First-principles data

According to rev-vdW-DF2, MoOCl4* on B-precovered Mo(321), 16.2 B nm⁻² (1.11 nm² surface supercell) (remark: it may split as it lands; the search may have missed a lower arrangement of the layer) has a d_Mo–O of the adsorbed species of 1.88 Å.